Simulation summary

A Cl atom (in Cl4Ta; bonded to Ta; one of 2 alike) of the adsorbed product of the step O-H* + TaCl5 → O-TaCl4* + HCl on amorphous HfO2 with 6.7 OH per nm² (coverage 0.84 per nm²) was studied in r2SCAN ΔSCF on r2SCAN+rVV10 geometries (remark: not checked against measurements; one small patch, and a learned potential made the glass; the product may have lower forms), where its core-level Cl 2p3/2 binding-energy shift (relative to Cl bonded to Ta in gaseous TaCl5, a mean over 5 such atoms) equals -2.51 eV, its initial-state part of the Cl 2p3/2 shift (relative to Cl bonded to Ta in gaseous TaCl5, a mean over 5 such atoms) equals -1.64 eV and its final-state (screening) part of the Cl 2p3/2 shift (relative to Cl bonded to Ta in gaseous TaCl5, a mean over 5 such atoms) equals -0.87 eV.
Within r2SCAN meta-GGA, O-vacancy defect in a-In-Al-Zn-O of metal composition In:Al:Zn = 3:1:2 (atomic) (Fermi level at the conduction band minimum, against ½O2) (remark: a learned potential made the glass; not checked against measurements; some of its traps are shallow in r2SCAN, and may ionise in a larger cell) is found to have a standard deviation over sites of the formation energy (charge 0) of 0.81 eV.